DFT (r2SCAN) run on monoclinic hafnium niobium iron silicide (HfNbFeSi₂) (C2/m, #12) finished: bulk modulus B = 172 GPa
r2SCAN+rVV10 run on orthorhombic europium cadmium arsenide (Eu₂CdAs₂) (Cmc2₁, #36) finished: bulk modulus B = 47 GPa
DFT (r2SCAN) run on BaZrTeO6 (P-31c) finished: bulk modulus B = 89 GPa
DFT (r2SCAN) run on rhombohedral Cu-Zn-Al compound Cu₃Zn₂Al₂ (R3̄m, #166) finished: bulk modulus B = 119 GPa
DFT (r2SCAN) run on rutile IrO₂ finished: bulk modulus B = 299 GPa
r2SCAN+rVV10 run on orthorhombic calcium scandium telluride (Ca₃ScTe₄) (Cmmm, #65) finished: bulk modulus B = 46 GPa
DFT (r2SCAN) run on hexagonal scandium titanium boride (Sc₂TiB₆) (P6/mmm, #191) finished: bulk modulus B = 214 GPa
DFT (r2SCAN) run on tetragonal Sr-Zn-Al compound SrZn₂Al₂ (P4/mmm, #123) finished: bulk modulus B = 62 GPa
r2SCAN+U run on monoclinic FeGaSbO₆ (C2/c, #15) finished: bulk modulus B = 184 GPa
r2SCAN+U run on tetragonal neodymium nickel oxide (Nd₄Ni₃O₈) (I4/mmm, #139) finished: bulk modulus B = 151 GPa
r2SCAN+rVV10 run on Ba2IrZn (R3m) finished: bulk modulus B = 22 GPa
DFT (r2SCAN) run on tetragonal Sc-Ta-Pt compound Sc₂TaPt₉ (P4/mmm, #123) finished: bulk modulus B = 237 GPa
DFT (r2SCAN) run on tetragonal Pt-Ag-In compound PtAgIn₄ (P4/mmm, #123) finished: bulk modulus B = 77 GPa
DFT (r2SCAN) run on tetragonal Sr-Mg-Zn-Sn compound SrMgZnSn₂ (P4/nmm, #129) finished: bulk modulus B = 48 GPa
DFT (r2SCAN) run on rhombohedral Sc-Rh-Cu-Au compound Sc₄Rh₂CuAu (R3̄m, #166) finished: bulk modulus B = 126 GPa
DFT (r2SCAN) run on tetragonal La-Rh-Au compound La₈Rh₅Au (I4̄, #82) finished: bulk modulus B = 59 GPa
DFT (r2SCAN) run on orthorhombic Sc-Sn compound Sc₇Sn₃ (Immm, #71) finished: bulk modulus B = 73 GPa
r2SCAN+rVV10 run on C20H22O6 (C2) finished: bulk modulus B = 15 GPa
DFT (r2SCAN) run on orthorhombic Ba-Pd-Pt compound Ba₄PdPt₃ (Pmm2, #25) finished: bulk modulus B = 43 GPa
DFT (r2SCAN) run on tetragonal La-Sc-Pd compound La₂ScPd₉ (P4/mmm, #123) finished: bulk modulus B = 129 GPa
DFT (r2SCAN) run on rhombohedral calcium tin sulfide (CaSnS₃) (R3̄, #148) finished: bulk modulus B = 63 GPa
r2SCAN+U run on monoclinic zinc cobalt fluoride (ZnCoF₄) (C2/c, #15) finished: bulk modulus B = 56 GPa
DFT (r2SCAN) run on Nb3AsS3 (P63/m) finished: bulk modulus B = 93 GPa
DFT (r2SCAN) run on hexagonal Ba₃InCl₃F₆ (P6₃/m, #176) finished: bulk modulus B = 48 GPa